| crystal | symmetry | theory | valence-band spin splitting [meV] | VB spin-splitting coefficient α [eV Å] | conduction-band spin splitting Δ$_c$ [meV] | coefficient α of the linear-in-k spin splitting in the conduction band [eV Å] |
|---|---|---|---|---|---|---|
| rhombohedral Sr$_2$AgP | R$\bar{3}$m, #166 | r²SCAN + SOC | 0.00 | 0.00 | 0.00 | 0.00 |